Simulation summary

## Sn$_2$Li$_2$TeSe$_2$ (R-3m)
HSE06 with spin-orbit coupling results
E$_g$,dir − E$_g$ (HSE06+SOC): 0.00 eV
HSE06 energy gap without minus with spin-orbit interaction: 0.12 eV

## Y$_2$O$_6$ (P-1)
r2SCAN results
net magnetic moment μ: 0.00 μB/atom

## AlTi3O8 (Pmmn)
HSE06 results
remark: the magnetic order is undecided
net magnetic moment μ: 0.08 μB/atom

## AlZnNbGe (I-4m2)
PBEsol results
cell volume per atom: 15.4 Å³ per atom

## Bi$_2$Ta$_4$P$_3$ (P6$_3$/mmc)
r2SCAN+D4 results
layer exfoliation energy: 23.7 meV Å⁻²
exfoliation energy without dispersion correction: 6 meV Å⁻²

## Zr$_4$BN$_3$ (Pm-3m)
r2SCAN results
compression modulus: 234 GPa

## CdTl$_4$O$_3$ (R-3m)
r2SCAN results
ΔE$_f$: -0.80 eV/atom

## V$_8$Ag$_7$O$_{24}$ (C2)
r2SCAN results
shear modulus μ: 10 GPa
elastic modulus: 28 GPa